First-principles data

* CH₃N(CH)NH(ads) on Pt(111): rev-vdW-DF2 shortest C–Pt bond length between adsorbate and surface 1.93 Å, shortest N–Pt bond length between adsorbate and surface 2.13 Å, r_max(C–H), adsorbate-internal bonds 1.10 Å, r_max(C–N), adsorbate-internal bonds 1.46 Å, internal N-N bond length of the adsorbate 1.40 Å, intramolecular N–H bond length of the adsorbed species 1.02 Å